{"formula": "rhombohedral Al3Se2", "sg": "R-3m", "xc": "HSE03", "density of states within about 0.2 eV of the Fermi level [states/eV per atom]": 0.259}
{"formula": "triclinic C9H8BrNO", "sg": "P-1", "xc": "HSE06+D3(BJ)", "mean electron effective mass [m_e]": 2.56}